| Formula | Space group | Case | Method | Remark | Result |
|---|---|---|---|---|---|
| amorphous In-Ga oxide (In:Ga = 1:5) | - | Ga atom (bonded to 4 O; 3.80 Å from the defect) at an O vacancy (charge +2; the missing O was bonded to 1 In and 2 Ga; nearest metals Ga at 2.0 Å, In at 2.4 Å, Ga at 2.5 Å, Ga at 3.4 Å and Ga at 3.7 Å) | DFT-r2SCAN | not checked against measurements; a learned potential made the glass; the structure isn't a minimum in HSE06; includes a lasting rearrangement of the glass; without the cell's charged background, about 0.2 eV higher per unit of positive charge; with the core hole its sign may differ | initial-state gallium 1s core-electron binding energy minus its mean value in the film without defects 0.54 eV; Ga 1s binding energy shift in the initial-state approximation, relative to the same atom without the defect 0.32 eV |
| 4H-SiC | P63mc | vacancy of C next to a vacancy of Si, 4H polytype, charge -3, spin 1/2, on the hexagonal site of C and the quasi-cubic site of Si, about Cs symmetry, nucleus: C with 4 Si at 1.88 to 1.90 Å, 1.9 Å from the atom with the most spin, mean of 2 alike | r2SCAN on HSE06 geometries | - | spin-up minus spin-down electron count in the atom's Voronoi cell 0.034 electrons |
| amorphous HfO2 on amorphous InGaZnO4 | - | O atom (bonded to 1 H at 0.97 Å, 1 Zn at 2.03 Å and 2 In at 2.12 to 2.33 Å; bonded to the added H; 5.4 Å into the amorphous InGaZnO4 from the interface) at Al on Ga's site with added H (charge +1; 6.1 Å into the amorphous InGaZnO4 from the interface) in a stack | r2SCAN ΔSCF on HSE06 geometries | atoms' shifts narrowly missed their lab check; one small model of the interface | change in the same atom's O 1s binding energy on introducing the defect 2.62 eV |
| α-Al2O3(0001) (initially bare) after replacement of 2.9 O/nm² with 2 Cl per O | - | 1.37 nm^2 surface supercell | r2SCAN+rVV10 | from a provisional projection | average Al-O back-bond ICOHP before surface modification (bonds that stay intact, surface Al that receives 1 added Cl) -6.35 eV; mean ICOHP of remaining aluminum–oxygen back bonds after the modification at surface Al attached to 1 added Cl -5.46 eV |
| cubic cadmium(II) sulfide | F-43m | Sb dopant on a Cd site | r2SCAN with HSE06 band edges | a further charge may be stable | lowest value of q among the stable charge states 0.00 e |
| the reaction SiHCl3* → SiHCl2* + Cl* on Ru(0001) | - | - | harmonic transition-state theory on r2SCAN+rVV10//rev-vdW-DF2 | the same calculation in rev-vdW-DF2 missed its lab check on barriers; it probably has a faster way to split; the saddle is mainly another motion than the bond's breaking; further bonds break past the saddle | log10 of the rate constant of the forward reaction in s⁻¹ at 200 °C 10.6; log10 of the rate constant of the forward reaction in s⁻¹ at 300 °C 10.9; log10 of the rate constant of the forward reaction in s⁻¹ at 400 °C 11.2; log10 of the reverse rate constant in s⁻¹ at 300 °C, per site at unit coverages -15.3; log10 of the reactive sticking probability at 300 °C 0.0 |
| low-density non-crystalline InGaZnO4 (mass density 5.24 g/cm³) | - | H atom (neighbours Ga at 1.60 Å (which has 3 O), Zn at 1.90 Å (4 O); nearest O at 2.56 and 2.68 Å) at an O vacancy holding one H (charge +1; as H on metal; the missing O was bonded to 2 In, 1 Ga and 1 Zn; nearest metals Ga at 1.8 Å, Zn at 2.0 Å, In at 2.5 Å, In at 3.1 Å and In at 3.7 Å) | HSE06 on r2SCAN geometries | such values missed their lab check, which had only other elements; a learned potential made the glass | ²H quadrupole coupling constant C_Q 0.084 MHz; η (EFG) 0.04 |
| diamond cubic elemental silicon | - | H-O pair (H_i–O_i), ground-state configuration in each charge state | DFT-HSE06 | - | relaxation volume at charge -1, Fermi level at the top of the valence band 11.8 Å^3; defect relaxation volume in charge state -1 at E_F = E_CBM 14.7 Å^3; dΔE_f/dε for (001) in-plane biaxial strain (positive in tension), q = -1, ε_F = 0 at the VBM -91 meV/%; dE_f/dε for uniaxial stress ∥ [110] (ε > 0 in tension, q = -1, E_F = E_VBM, min. over orientations) -75 meV/%; formation energy change per unit tensile strain under [110] uniaxial stress, highest value over orientations, q = -1, E_F at the valence band maximum -10 meV/% |
| Si2N2O | Cmc21 | N on O's site next to a vacancy of O, charge +2, spin 1/2, about Cs symmetry, nucleus: N with 3 Si at 1.70 to 1.73 Å, 2.78 Å from the atom with the most spin, mean of 2 alike | DFT-HSE06 | - | a_iso(¹⁴N) 1.56 MHz; ¹⁴N dipolar HFCC A_dip (A∥ = A_iso + 2A_dip) 1.97 MHz; e²Qq/h (¹⁴N) -2.02 MHz; quadrupole asymmetry parameter 0.01; spin-up minus spin-down electron count in the atom's Voronoi cell 0.031 electrons; s-projected spin magnetization within the atom's PAW sphere 0.001 electrons |
| Ga2 Mg1 Sc2 | P4/mbm | at the r2SCAN equilibrium geometry | HSE06 + Boltzmann transport with a constant mean free path | the same calculation in r2SCAN missed its lab check | low-field Hall coefficient R_0 for H ∥ a at T = 295 K 2.46 ×10⁻¹⁰ m³/C; ordinary weak-field Hall coefficient at 295 K with the field along the c axis (negative for electron-like carriers) -5.33 ×10⁻¹⁰ m³/C; ordinary Hall coefficient R_0 in the weak-field limit at 295 K, averaged over directions (negative for electron-like carriers) -0.136 ×10⁻¹⁰ m³/C |
| amorphous oxide of In and Ga in the atomic ratio 3:1 | - | O atom (neighbours In at 2.14 Å (which has 6 O), In at 2.20 Å (5 O), In at 2.23 Å (5 O), In at 2.31 Å (5 O)), pristine structure from quench run 3, 1 eV line broadening, absolute energy scale set by the measured peak of ZnO | r2SCAN with a full core hole | such values missed their lab check; a learned potential made the glass | rising-edge energy at 0.25 Mb in the O K-edge absorption spectrum 531.40 eV; E_centroid (O K-edge XAS, 528–548 eV) 538.07 eV; photon energy of the 1st of 4 absorption maxima at the oxygen K edge 532.9 eV; photon energy of O K-edge absorption peak 2 of 4 538.6 eV; position of the 3rd of 4 oxygen K-edge X-ray absorption peaks 541.2 eV; 4th peak energy in O K-XANES (of 4 peaks) 544.5 eV |
| rearranged form of bare β-Si3N4(0001), after replacing 2 N by 3 O at 0.7 places per nm² | - | 1.50 nm^2 surface supercell | r2SCAN+rVV10 | - | energy of the highest occupied electronic state in the slab's upper half, with the vacuum level at zero -6.51 eV; CBM of the slab's upper half vs. vacuum -3.25 eV |